Compound & Space group & Theory & Result \\
\hline
NiZnP & I4/mmm & PBEsol+DMFT & largest long-lived d-shell local moment in the paramagnetic state 0.039 μ_B; largest unscreened (instantaneous) d-shell local moment 0.950 μ_B; quasiparticle mass enhancement 1.134 \\
Mo2TiTa3 & P4/mmm & EAM (force field) & G_Hill 72.85 GPa; Young's modulus (Voigt–Reuss–Hill average) 193.5 GPa; elastic tensor component C11 259.8 GPa; elastic tensor component C12 154.8 GPa; elastic tensor component C13 154.7 GPa; elastic tensor component C33 242.1 GPa \\